We ran ωB97M(2) with measured sublimation enthalpies on the reaction Ru(Me-amd)2(CO)2(g) + 10/3 O3(g) → Ru(s) + 6 CO2(g) + 4 HCN(g) + 7 H2(g) (Me-amd: N,N'-dimethylacetamidinate) (remark: the same calculation in ωB97M-V missed its lab check) and found that its change in enthalpy on reaction, ΔH, at 298 K is -21.56 eV.